Simulation summary

hexagonal MoMn2 (space group P6_3/mmc) | r²SCAN | shear modulus: 102 GPa | tensile modulus: 232 GPa | Poisson ratio (ν): 0.14 | crystallographic density Dx: 8.42 g/cm^3 | bulk modulus B: 105 GPa | elastic anisotropy index Aᵁ: 0.13
rhombohedral Li4PrEr3Te8 (space group R-3m) | r2SCAN+rVV10 shifted to the HSE06 gap | refractive index at 589 nm (E ⊥ c): 3.28 | refractive index n in the crystallographic c direction at λ = 589 nm: 3.00
triclinic Ca2MgFe(CO3)4 (space group P-1) | r2SCAN+U | a-axis hole mass mh,a: 28 m₀
C12H8Ca2O6 (space group P21/c) | r2SCAN+rVV10 shifted to the HSE06 gap | long-wavelength refractive index: 1.88 | ε_inf: 3.52 | real part of the complex refractive index at 589 nm: 1.96 | Δn(λ → ∞): 0.471 | birefringence Δn at 589 nm: 0.588 | Abbe's number: 12
orthorhombic CoRh2Pt5 (space group Fmmm) | r²SCAN | ⟨V_Bader⟩(Co): 10.1 Å^3 | ⟨V_Bader⟩(Rh): 13.6 Å^3 | ⟨V_Bader⟩(Pt): 15.9 Å^3
orthorhombic Ti6CoZn5 (space group Immm) | r²SCAN | mean net atomic charge of Ti from Bader analysis: 1.13 e | mean net atomic charge of Co from Bader analysis: -1.37 e | mean net atomic charge of Zn from Bader analysis: -1.09 e
tetragonal Pd2AuAl (space group P4/mmm) | r²SCAN | Fermi-level density of states g(EF) in the presence of SOC: 0.18 per eV per atom
tetragonal Ca2AgIn7 (space group P-4m2) | r²SCAN | 4d-projected electron count per Ag site in the occupied bands: 9.8 | band center ε_4d − EF of occupied Ag states: -5.09 eV | 5s-projected electron count per In site in the occupied bands: 1.1 | band center ε_5s − EF of occupied In states: -6.08 eV | 5p-projected electron count per In site in the occupied bands: 2.4 | band center ε_5p − EF of occupied In states: -3.08 eV
Rb2Na3InBr6 (space group C2/m) | r2SCAN+rVV10 | atomic volume: 31.5 A^3/atom
monoclinic RbAu(SO4)2 (space group C2/m) | r²SCAN | m*_DOS (electrons): 10 m₀ | effective density of states for electrons at T = 300 K: 8.3e+20 cm^-3 | valence-band hole effective mass: 4.7 m₀ | density of states effective mass of holes: 12 m₀ | NV (300 K): 1e+21 cm^-3 | splitting of the top two valence bands: 0.34 eV
triclinic LaPdF6 (space group P-1) | r²SCAN | compression modulus: 49 GPa
EuIrSn2 (space group Cmcm) | r²SCAN | Eu-projected spin moment magnitude from a calculation with spin-orbit coupling: 6.72 μ_B
PdCd (space group P4/mmm) | r²SCAN | N(EF): 0.23 per eV per atom
monoclinic manganese(IV) fluoride (MnF4) (space group C2/c) | r2SCAN+U+rVV10 shifted to the HSE06 gap | n(589 nm) at 3° from c: 1.74 | b-axis refractive index at 589 nm: 1.82 | index of refraction at 589 nm approximately perpendicular to the bc-plane: 1.84
orthorhombic TiSnBi (space group Fddd) | r²SCAN | reflectance trough wavelength: 520 nm | reflectivity at the dip: 53 %
orthorhombic Y4AuSe3 (space group Cmmm) | r²SCAN | R at λ = 450 nm: 31 % | R at λ = 550 nm: 38 % | R at λ = 633 nm: 36 % | R at λ = 650 nm: 37 %
Ba2GaAsTe5 (space group Cmc21) | r2SCAN+rVV10 shifted to the HSE06 gap | refractive index na at 589 nm: 4.75 | b-axis refractive index at 589 nm: 3.41 | refractive index n in the crystallographic c direction at λ = 589 nm: 4.18
monoclinic Ta2NiSe7 (space group C2/m) | r2SCAN+rVV10 (remark: metallic, and in good metals electrons carry most of the heat) | B/G ratio: 1.64 | vl: 3.07 km s⁻¹ | speed of sound (transverse waves): 1.78 km s⁻¹ | Debye-averaged speed of sound: 1.98 km s⁻¹ | characteristic Debye temperature Θ: 211 K | κL,min: 0.48 W m-1 K-1
TiTcCoGe (space group F-43m) | r²SCAN | ⟨V_Bader⟩(Ti): 9.0 Å^3 | ⟨V_Bader⟩(Tc): 16.7 Å^3 | ⟨V_Bader⟩(Co): 12.8 Å^3 | ⟨V_Bader⟩(Ge): 14.0 Å^3
(H3O)2GeF6·2H2O (space group P21/c) | r2SCAN+rVV10 | mean net atomic charge of Ge from Bader analysis: 2.80 e | mean net atomic charge of O from Bader analysis: -1.23 e | mean net atomic charge of H from Bader analysis: 0.67 e | mean net atomic charge of F from Bader analysis: -0.75 e
Ag3BO3 (space group R-3c) | r²SCAN | effective mass of holes in the a–b plane: 4.0 m₀ | mh* (∥ c): 2.1 m₀
orthorhombic BaPtGa3 (space group Cmcm) | r²SCAN | N(EF): 0.34 per eV per atom
orthorhombic Ru2RhGa3 (space group Cmmm) | r²SCAN | unscreened Drude plasma energy: 6.01 eV | minimum unscreened ħω_p over polarizations: 5.57 eV | lowest plasmon energy: 19.70 eV | total solar absorptance of an opaque surface: 43 % | luminous transmittance of a 10 nm thick film: 35 % | spectral extent of optical hyperbolicity: 0.00 eV
tetragonal BaNiSe2 (space group P4/nmm) | HSE | computed direct gap Eg^dir: 0.36 eV
cubic TbOsGa3 (space group Pm-3m) | r²SCAN | ⟨V_Bader⟩(Tb): 16.0 Å^3 | ⟨V_Bader⟩(Os): 22.1 Å^3 | ⟨V_Bader⟩(Ga): 16.4 Å^3
CaLaAg2 (space group P4/mmm) | r²SCAN | distance between the nearest calcium and silver atoms: 3.25 angstrom | distance between the nearest lanthanum and silver atoms: 3.25 angstrom
hexagonal ScMgCu (space group P-62m) | r²SCAN | absorption cross section per particle volume (C_abs/V) for a small sphere immersed in water, 400 to 700 nm: 28 μm²/μm³ | absorption cross section per particle volume (C_abs/V) for a small sphere immersed in water, 700 to 1350 nm: 4.8 μm²/μm³
orthorhombic Y2Mg3Al2 (space group Cmmm) | r²SCAN | Fermi-level DOS projected onto Y 4d orbitals (per eV per Y atom): 0.84 | Fermi-level DOS projected onto Al 3p orbitals (per eV per Al atom): 0.24
monoclinic Hf2Pd4Cu3 (space group C2/m) | r²SCAN | absorption cross section per particle volume (C_abs/V) for a small sphere immersed in water, 400 to 700 nm: 12 μm²/μm³ | absorption cross section per particle volume (C_abs/V) for a small sphere immersed in water, 700 to 1350 nm: 5.9 μm²/μm³
triclinic C10H9CuN3O6PV (space group P-1) | r2SCAN+rVV10 | shear modulus: 8.4 GPa | tensile modulus: 21.7 GPa | Poisson ratio (ν): 0.29 | crystallographic density Dx: 2.22 g/cm^3 | bulk modulus B: 16.8 GPa | elastic anisotropy index Aᵁ: 2.6
hexagonal RbSnP (space group P6_3mc) | r2SCAN+rVV10 | distance between the nearest tin and phosphorus atoms: 2.64 angstrom | distance between the nearest rubidium and phosphorus atoms: 3.32 angstrom
Rb2CoCl4 (space group Pnma) | r2SCAN+U+rVV10 | hole effective mass along b: 5.0 m₀ | a-axis hole mass mh,a: 12 m₀ | mh* (∥ c): 34 m₀